{"formula": "(101)-oriented alpha-cristobalite SiO2 with a silanol number of 4.9 OH/nm2 (all single silanols)", "case": "reaction O-As(NMe2)2* + H2O → O-As(NMe2)(OH)* + HNMe2 (co-reactant's ligand exchange; following O-H* + As(NMe2)3 → O-As(NMe2)2* + HNMe2; the grafted As is bonded to one O of the surface), cell area 1.63 nm²", "xc": "r2SCAN+rVV10", "remark": "not checked against measurements; includes a rearrangement after desorption", "gaseous product desorption energy [eV]": -0.10}
{"formula": "β-Si3N4(0001) slab capped with 6.0 NH2/nm² and 6.0 NH/nm²", "case": "etch step (*N)2(*NH)Si(OH) + H2O(g) + NH3(g) → (*N)(*NH)Si(OH)2 + *NH + NH3(g) (H2O breaking the Si-N back bond (to *N), with NH3 as the proton's relay), cell area 1.50 nm²", "xc": "r2SCAN+rVV10", "remark": "not checked against measurements; a better way to the gas may need less", "desorption energy of the gas-phase product [eV]": 0.30}